Calculated properties

PBEsol gives Ag2VPO6 [C2/m, monoclinic] (biaxially strained by +2% in the (010) plane, cell otherwise fixed) (remark: without LO-TO splitting) a top optical phonon of 1017 cm⁻¹.

r2SCAN gives AgLi2PS4 [I-42m, tetragonal] (remark: without LO-TO splitting) a top optical phonon of 526 cm⁻¹.

HSE06 gives Rh3CoGa2 [P2/m, monoclinic] a net moment of 0.50 μB per atom.

PBEsol predicts that Pb3Sn2S3Se2 [R3m, rhombohedral] has a volume of 25.9 Å³ per atom.